DFT-r2SCAN predicts that monoclinic Ti3N2O3 [Cm] ((010) in-plane biaxial strain of -0.5%) (remark: doubtful) has a reciprocal of the direction-averaged inverse hole effective mass of 1.093 mₑ.
DFT-PBEsol predicts that monoclinic ScGa4Al3N8 [Pm] (-1% [100] uniaxial strain) has a reciprocal of the direction-averaged inverse hole effective mass of 0.746 mₑ, a strain energy Es of 0.920 meV per atom and a uniaxial stress σ (positive in tension) of -2.536 GPa.
DFT-PBEsol predicts that monoclinic ScInAl2N4 [Pm] (remark: doubtful) has a reciprocal of the direction-averaged inverse hole effective mass of 2.478 mₑ.
DFT (LDA) gives monoclinic SnPbSSe [Pm] a reciprocal of the direction-averaged inverse hole effective mass of 0.357 mₑ, a Hill-averaged shear modulus GH of 21.96 GPa, a modulus of elasticity (Hill average) of 55.91 GPa and a Hill-averaged Poisson ratio of 0.273.
DFT-PBEsol gives monoclinic HfZrO4 [Pc] (at a pressure of 12 GPa) (remark: doubtful) a reciprocal of the direction-averaged inverse hole effective mass of 1.330 mₑ.
DFT-PBE predicts that bismoclite (BiOCl) has a reciprocal of the direction-averaged inverse hole effective mass of 1.116 mₑ.
optB88-vdW predicts that ilmenite CdSnO3 (remark: doubtful) has a reciprocal of the direction-averaged inverse hole effective mass of 2.618 mₑ.
DFT-r2SCAN predicts that wolframite-type MgWO4 [P2/c] (-0.8% biaxial strain in the (100) plane) (remark: doubtful) has a reciprocal of the direction-averaged inverse hole effective mass of 3.544 mₑ.
PW91 predicts that rock-salt AlN (at a pressure of 3 GPa) has a reciprocal of the direction-averaged inverse hole effective mass of 0.578 mₑ.
DFT (LDA) gives trigonal Pb2CaI6 [P3m1] ((0001) in-plane biaxial strain of +0.75%) a reciprocal of the direction-averaged inverse hole effective mass of 0.677 mₑ, a strain energy Es of 0.382 meV per atom and a mean in-plane stress σ∥ (positive = tensile) of 0.222 GPa.
DFT-PBE gives rhombohedral InAlSb2 [R3m] (+1.5% biaxial strain in (0001), no Poisson relaxation) a reciprocal of the direction-averaged inverse hole effective mass of 0.057 mₑ.
DFT (LDA) gives chalcopyrite CdSiAs2 a reciprocal of the direction-averaged inverse hole effective mass of 0.079 mₑ.
DFT-PBE gives YAlO3 [I4/mcm] (remark: doubtful) a reciprocal of the direction-averaged inverse hole effective mass of 2.165 mₑ.
GLLB-SC predicts that orthorhombic KYSn2O6 [Amm2] (at a pressure of 5 GPa) has a reciprocal of the direction-averaged inverse hole effective mass of 1.823 mₑ.
revPBE predicts that hexagonal Zn2Ga2O5 [P63/mmc] (cell parameters taken from Zn2In2O5) has a reciprocal of the direction-averaged inverse hole effective mass of 2.646 mₑ.
DFT-PBE gives rhombohedral Cs2SnCl3I3 [R3m] a reciprocal of the direction-averaged inverse hole effective mass of 0.877 mₑ.
DFT-PBEsol predicts that GeSiO4 [P21/c] (+0.75% uniaxial strain along [001]) has a reciprocal of the direction-averaged inverse hole effective mass of 1.280 mₑ, a strain energy Es of 0.431 meV per atom and a uniaxial stress σ (positive in tension) of 2.371 GPa.
DFT-PBEsol predicts that monoclinic Ge2SiN4 [Cc] (remark: doubtful) has a reciprocal of the direction-averaged inverse hole effective mass of 1.294 mₑ.
DFT-r2SCAN gives orthorhombic tridymite (SiO2) [C2221] (+4.5% [010] uniaxial strain, lateral dimensions fixed) a reciprocal of the direction-averaged inverse hole effective mass of 2.464 mₑ, a strain energy Es of 7.603 meV per atom and a uniaxial stress σ (positive in tension) of 3.755 GPa.
r²SCAN+rVV10 predicts that rhombohedral GeCr2SiS6 [R3] (remark: not the ground state) has a reciprocal of the direction-averaged inverse hole effective mass of 2.455 mₑ and a maximum site-projected spin moment of 2.798 μ_B.
DFT-PBEsol predicts that orthorhombic CsAg2Cl3 [Cmcm] (remark: doubtful) has a reciprocal of the direction-averaged inverse hole effective mass of 1.831 mₑ.
DFT-PBEsol predicts that rhombohedral Sc4InN5 [R-3m] ((0001) in-plane biaxial strain of +3%) has a reciprocal of the direction-averaged inverse hole effective mass of 0.610 mₑ and a mean in-plane stress σ∥ (positive = tensile) of 12.69 GPa.
revPBE predicts that rhombohedral InAlO3 [R3c] (remark: doubtful) has a reciprocal of the direction-averaged inverse hole effective mass of 2.629 mₑ.
DFT-PBEsol gives YSc4GaN6 [Cm] (+0.5% biaxial strain in the (100) plane) a reciprocal of the direction-averaged inverse hole effective mass of 0.379 mₑ, a strain energy Es of 0.702 meV per atom and a mean in-plane stress σ∥ (positive = tensile) of 2.137 GPa.
DFT-PBE gives TiO2-B (+2% [010] uniaxial strain, lateral dimensions fixed) (remark: doubtful) a reciprocal of the direction-averaged inverse hole effective mass of 3.709 mₑ. As measured, unstrained TiO2 (anatase, I41/amd) has a hole mass of 0.8 m_e.
DFT-r2SCAN predicts that monoclinic Ga2AlSbAs2 [Cm] (+2% biaxial strain in (001), no Poisson relaxation) has a reciprocal of the direction-averaged inverse hole effective mass of 0.128 mₑ, a strain energy Es of 9.134 meV per atom and a mean in-plane stress σ∥ (positive = tensile) of 2.906 GPa.
DFT-PBEsol predicts that M'-YTaO4 ((100) in-plane biaxial strain of +3%) has a reciprocal of the direction-averaged inverse hole effective mass of 1.892 mₑ, a strain energy Es of 16.34 meV per atom and a mean in-plane stress σ∥ (positive = tensile) of 6.908 GPa.
WC gives trigonal MgZn2S2Se [P3m1] a reciprocal of the direction-averaged inverse hole effective mass of 0.337 mₑ.
PBE+D3(BJ) predicts that monoclinic CdPTe3 [C2/m] (-1.5% [100] uniaxial strain) (remark: doubtful: the gap is so narrow that the bands may be inverted) has a reciprocal of the direction-averaged inverse hole effective mass of 0.417 mₑ.
RPBE+U predicts that tetragonal GeO2 (at a pressure of 4.5 GPa) has a reciprocal of the direction-averaged inverse hole effective mass of 1.341 mₑ.
r²SCAN+rVV10 gives α-B6O (-1.6% [1-100] uniaxial strain) (remark: doubtful) a reciprocal of the direction-averaged inverse hole effective mass of 0.518 mₑ.
DFT (LDA) predicts that Ga3P2As [Cc] (-2% biaxial strain in the (001) plane) has a reciprocal of the direction-averaged inverse hole effective mass of 0.169 mₑ.